| Formula | Space group | Functional | Result |
|---|---|---|---|
| Nd10Bi5O11 | I4/m | r²SCAN+rVV10 | charge-current spin polarization Pj (majority spin positive) 42 %; rms electron velocity at the Fermi level 3.52 10⁵ m/s; lowest intraband plasma frequency over all polarization directions 0.15 eV; ρλ 63.5 10⁻¹⁶ Ω m²; ρλ along the best axis 42.5 10⁻¹⁶ Ω m²; maximum plasma frequency over all directions 2.13 eV |
| Pb3SbTe2 | P-3m1 | r²SCAN+rVV10 | charge-current spin polarization Pj (majority spin positive) 0.00 %; rms electron velocity at the Fermi level 5.24 10⁵ m/s; lowest intraband plasma frequency over all polarization directions 3.78 eV; ρλ 16.6 10⁻¹⁶ Ω m²; ρλ along the best axis 15.6 10⁻¹⁶ Ω m²; resistivity × electron MFP, worst axis 18.9 10⁻¹⁶ Ω m² |
| Y2MgAu6 | I4/mmm | r2SCAN meta-GGA | charge-current spin polarization Pj (majority spin positive) 0.00 %; lowest intraband plasma frequency over all polarization directions 4.92 eV; maximum plasma frequency over all directions 5.17 eV; ρλ 15.7 10⁻¹⁶ Ω m²; ρλ along the best axis 15.4 10⁻¹⁶ Ω m²; resistivity × electron MFP, worst axis 16.4 10⁻¹⁶ Ω m² |
| V3B2 | P4/mbm | r2SCAN meta-GGA | charge-current spin polarization Pj (majority spin positive) 0.00 %; lowest intraband plasma frequency over all polarization directions 3.65 eV; maximum plasma frequency over all directions 4.66 eV; ρλ 14.1 10⁻¹⁶ Ω m²; ρλ along the best axis 10.7 10⁻¹⁶ Ω m²; resistivity × electron MFP, worst axis 16.7 10⁻¹⁶ Ω m² |
| Sb5Te4 | P-3m1 | r2SCAN meta-GGA | charge-current spin polarization Pj (majority spin positive) 0.00 %; lowest intraband plasma frequency over all polarization directions 3.06 eV; maximum plasma frequency over all directions 4.39 eV; ρλ 22.0 10⁻¹⁶ Ω m²; ρλ along the best axis 18.6 10⁻¹⁶ Ω m²; resistivity × electron MFP, worst axis 34.4 10⁻¹⁶ Ω m² |
| TiNbS | P4/nmm | r2SCAN meta-GGA | charge-current spin polarization Pj (majority spin positive) 0.00 %; lowest intraband plasma frequency over all polarization directions 1.74 eV; maximum plasma frequency over all directions 4.75 eV; ρλ 14.3 10⁻¹⁶ Ω m²; ρλ along the best axis 10.5 10⁻¹⁶ Ω m²; resistivity × electron MFP, worst axis 53.4 10⁻¹⁶ Ω m² |
| IrTe2 | P-3m1 | r²SCAN+D4 | charge-current spin polarization Pj (majority spin positive) 0.00 %; rms electron velocity at the Fermi level 6.38 10⁵ m/s; plasma frequency ωp along a 5.43 eV; Drude plasma frequency for E ∥ b 5.43 eV; plasma frequency for light polarized along c 3.94 eV; lowest intraband plasma frequency over all polarization directions 3.94 eV |
| CaHf3S6 | R-3 | r²SCAN+rVV10 | charge-current spin polarization Pj (majority spin positive) 0.00 %; rms electron velocity at the Fermi level 5.44 10⁵ m/s; lowest intraband plasma frequency over all polarization directions 0.45 eV; ρλ 23.1 10⁻¹⁶ Ω m²; ρλ along the best axis 15.5 10⁻¹⁶ Ω m²; plasma frequency ωp along a 4.17 eV |
| SrNi2Ge | P63/mmc | DFT (PBEsol) | charge-current spin polarization Pj (majority spin positive) 0.00 %; middle plasma frequency divided by the lowest 3.6 |
| Ag3Hg | Pm-3m | r2SCAN meta-GGA | charge-current spin polarization Pj (majority spin positive) 0.00 %; lowest intraband plasma frequency over all polarization directions 8.19 eV; maximum plasma frequency over all directions 8.19 eV; ρλ 10.0 10⁻¹⁶ Ω m²; ρλ along the best axis 10.0 10⁻¹⁶ Ω m²; resistivity × electron MFP, worst axis 10.0 10⁻¹⁶ Ω m² |
| Cu2Si | Fm-3m | r2SCAN meta-GGA | charge-current spin polarization Pj (majority spin positive) 0.00 %; lowest intraband plasma frequency over all polarization directions 9.22 eV; maximum plasma frequency over all directions 9.22 eV; ρλ 6.5 10⁻¹⁶ Ω m²; ρλ along the best axis 6.5 10⁻¹⁶ Ω m²; resistivity × electron MFP, worst axis 6.5 10⁻¹⁶ Ω m² |
| W3O6(P2O7) | P-62m | r²SCAN+rVV10 | charge-current spin polarization Pj (majority spin positive) 0.00 %; rms electron velocity at the Fermi level 6.19 10⁵ m/s; lowest intraband plasma frequency over all polarization directions 0.33 eV; ρλ 42.1 10⁻¹⁶ Ω m²; ρλ along the best axis 14.5 10⁻¹⁶ Ω m²; resistivity × electron MFP, worst axis 864.1 10⁻¹⁶ Ω m² |
| GeBrCl2 | P4/mmm | r²SCAN+rVV10 | charge-current spin polarization Pj (majority spin positive) 0.00 %; rms electron velocity at the Fermi level 8.23 10⁵ m/s; lowest intraband plasma frequency over all polarization directions 3.24 eV; ρλ 33.2 10⁻¹⁶ Ω m²; ρλ along the best axis 25.6 10⁻¹⁶ Ω m²; resistivity × electron MFP, worst axis 38.9 10⁻¹⁶ Ω m² |
| Cu2In3Sn | P-4m2 | r2SCAN meta-GGA | charge-current spin polarization Pj (majority spin positive) 0.00 %; lowest intraband plasma frequency over all polarization directions 6.74 eV; maximum plasma frequency over all directions 7.34 eV; ρλ 11.4 10⁻¹⁶ Ω m²; ρλ along the best axis 10.9 10⁻¹⁶ Ω m²; resistivity × electron MFP, worst axis 12.4 10⁻¹⁶ Ω m² |
| NbMo | Pm-3m | r2SCAN meta-GGA | charge-current spin polarization Pj (majority spin positive) 0.00 %; lowest intraband plasma frequency over all polarization directions 8.41 eV; maximum plasma frequency over all directions 8.41 eV; ρλ 6.5 10⁻¹⁶ Ω m²; ρλ along the best axis 6.5 10⁻¹⁶ Ω m²; resistivity × electron MFP, worst axis 6.5 10⁻¹⁶ Ω m² |
| Ge2SbO6 | P-31m | r²SCAN+rVV10 | charge-current spin polarization Pj (majority spin positive) 0.00 %; rms electron velocity at the Fermi level 4.56 10⁵ m/s; lowest intraband plasma frequency over all polarization directions 2.87 eV; ρλ 23.5 10⁻¹⁶ Ω m²; ρλ along the best axis 18.3 10⁻¹⁶ Ω m²; resistivity × electron MFP, worst axis 27.4 10⁻¹⁶ Ω m² |